First-principles data

With rigid-ion Morse (force field), we obtain for BaSr2Ti3O9 [P4/mmm] (-1.5% uniaxial deformation along [110]) a ΔE vs. the undeformed cell of 2.187 meV atom⁻¹ and a longitudinal stress in uniaxial tension (+) or compression (−) of -3.861 GPa.
With PBEsol, we obtain for AuAgZn2 [Fm-3m] (biaxially strained by +1.6% in the (001) plane) (remark: doubtful) a ΔE vs. the undeformed cell of -1.635 meV atom⁻¹.
Calculations on cubic LaTiO3 [Pm-3m] (+2.4% biaxial strain in the (001) plane) with WC (remark: doubtful) yield a ΔE vs. the undeformed cell of 15.60 meV atom⁻¹.
With PET-OMAD-S (machine-learned potential), we obtain for RhCuAl4 [I422] (-1% uniaxial deformation along [001]) a ΔE vs. the undeformed cell of 0.647 meV atom⁻¹ and a longitudinal stress in uniaxial tension (+) or compression (−) of -1.436 GPa.
With PET-MAD-S 1.6+D3(BJ) (machine-learned potential), we obtain for W4Se5Te3 [P3m1] (-0.75% biaxial strain in the (0001) plane) a ΔE vs. the undeformed cell of 1.456 meV atom⁻¹ and a direction-averaged in-plane stress σip (positive for tension) of -1.415 GPa.
Calculations on W3Mo2 [C2/m] (-1% biaxial strain in the (010) plane) with PET-OMAD-S (machine-learned potential) yield a ΔE vs. the undeformed cell of 4.131 meV atom⁻¹ and a direction-averaged in-plane stress σip (positive for tension) of -4.391 GPa.
With GFN1-xTB (tight binding), we obtain for Ti3VC2N2 [R3m] ((0001) biaxial strain, ε∥ = -4.5%, ε⊥ = 0) a ΔE vs. the undeformed cell of 74.21 meV atom⁻¹ and a direction-averaged in-plane stress σip (positive for tension) of -33.32 GPa.
Calculations on CdZnO2 [P-4m2] (-1.5% uniaxial strain along [100]) with PBE yield a ΔE vs. the undeformed cell of 0.952 meV atom⁻¹ and a longitudinal stress in uniaxial tension (+) or compression (−) of -1.207 GPa.
Calculations on W3NbS4Te4 [P3m1] ((0001) biaxial strain, ε∥ = +2.4%, ε⊥ = 0) with PBE+D3(BJ) yield a ΔE vs. the undeformed cell of 14.44 meV atom⁻¹ and a direction-averaged in-plane stress σip (positive for tension) of 4.635 GPa.
With PBE, we obtain for Ge3Si [R-3m] (+3% shear strain between [11-20] and [1-100]) a ΔE vs. the undeformed cell of 3.511 meV atom⁻¹ and a τ of 1.635 GPa.
With PBE, we obtain for a sheet of Bi2Te3 (+0.75% biaxial strain in its plane) a ΔE vs. the undeformed cell of 0.538 meV atom⁻¹ and a mean in-plane 2D stress (positive = tensile) of 0.472 N/m.
With SevenNet-l3i5+D3(BJ) (machine-learned potential), we obtain for Sn3S5Se [P3m1] (-1.5% uniaxial strain along [0001]) a ΔE vs. the undeformed cell of 0.479 meV atom⁻¹ and a longitudinal stress in uniaxial tension (+) or compression (−) of -0.464 GPa.
With PET-MAD-S 1.6 (machine-learned potential), we obtain for Cr2Tl [I4/mmm] (biaxially strained by +3% in the (001) plane) a ΔE vs. the undeformed cell of 16.86 meV atom⁻¹ and a direction-averaged in-plane stress σip (positive for tension) of 6.344 GPa.
Calculations on LaRu4P12 [Im-3] (-1.6% biaxial strain in the (111) plane) with PET-OMAD-S (machine-learned potential) yield a ΔE vs. the undeformed cell of 8.321 meV atom⁻¹ and a direction-averaged in-plane stress σip (positive for tension) of -5.665 GPa.
With PBE, we obtain for B3 AlSb (biaxially strained by +0.8% in the (001) plane) (remark: doubtful: it includes the strain energy of another functional's geometry) a ΔE vs. the undeformed cell of -1.459 meV atom⁻¹.
Calculations on CdZnTe2 [Cm] (biaxially strained by +3% in the (001) plane) with PBEsol yield a ΔE vs. the undeformed cell of 10.11 meV atom⁻¹ and a direction-averaged in-plane stress σip (positive for tension) of 1.772 GPa.
With MACE-MPA-0 (machine-learned potential), we obtain for FeLa2BiO6 [R-3] (+0.8% uniaxial deformation along [1-100]) a ΔE vs. the undeformed cell of 0.332 meV atom⁻¹ and a longitudinal stress in uniaxial tension (+) or compression (−) of 0.900 GPa.
With PET-MAD-S 1.6 (machine-learned potential), we obtain for GeSi3C3Sn [Pmm2] (+1.5% uniaxial deformation along [100]) a ΔE vs. the undeformed cell of 2.631 meV atom⁻¹ and a longitudinal stress in uniaxial tension (+) or compression (−) of 3.962 GPa.
Calculations on La2NiO4 [Fmmm] (-2.4% biaxial strain in the (110) plane) with PET-OMat-S (machine-learned potential) yield a ΔE vs. the undeformed cell of 11.61 meV atom⁻¹ and a direction-averaged in-plane stress σip (positive for tension) of -5.822 GPa.
With rev-vdW-DF2, we obtain for LiSbO2 [P4mm] (-1.6% uniaxial deformation along [110]) a ΔE vs. the undeformed cell of 2.105 meV atom⁻¹ and a longitudinal stress in uniaxial tension (+) or compression (−) of -2.965 GPa.
Calculations on C11b Cr2Al [I4/mmm] (-1% uniaxial deformation along [110]) with CHGNet 0.3.0 (machine-learned potential) yield a ΔE vs. the undeformed cell of 0.467 meV atom⁻¹ and a longitudinal stress in uniaxial tension (+) or compression (−) of -1.137 GPa.
Calculations on PdNi3Ge2Si2 [Pm] (biaxially strained by +1% in the (001) plane) with MACE-MPA-0 (machine-learned potential) yield a ΔE vs. the undeformed cell of 1.542 meV atom⁻¹ and a direction-averaged in-plane stress σip (positive for tension) of 1.795 GPa.
Calculations on beta-GaS ((0001) biaxial strain, ε∥ = +3%, ε⊥ = 0) with PET-MAD-S 1.6+D3(BJ) (machine-learned potential) yield a ΔE vs. the undeformed cell of 17.48 meV atom⁻¹ and a direction-averaged in-plane stress σip (positive for tension) of 4.045 GPa.
Calculations on CaNiGeH [P4/nmm] (biaxially strained by +0.5% in the (100) plane) with PET-OMat-S (machine-learned potential) yield a ΔE vs. the undeformed cell of 0.228 meV atom⁻¹ and a direction-averaged in-plane stress σip (positive for tension) of 0.500 GPa.